Crystal	Space group	Case	Functional	Result
AgAu<sub>3</sub>Zn<sub>4</sub>	R-3m, no. 166	applied [0001]–[11-20] shear of +1.12%	PET-OMat-S (machine-learned potential)	energy relative to the unstrained cell 0.109 meV/atom; shear stress 0.186 GPa
scheelite-type hafnium orthosilicate	I4<sub>1</sub>/a, no. 88	under biaxial strain of +1.2% in the (110) plane	DFT-PBEsol	energy relative to the unstrained cell 3.696 meV/atom; mean in-plane stress, positive in tension 5.045 GPa